First-principles data

With r2SCAN meta-GGA, we obtain for ZnIn2SnN4(110) (space group I-42m, no. 121) a surface energy of 1.60 J/m2.

Calculations on Mg2Ga2Te2S3 (space group P-3m1, no. 164) with phonons at Γ and the response to a field (r2SCAN+rVV10) yield a static permittivity, as AMSET was given it of 12.2 and a polar phonon's effective energy of 34 meV.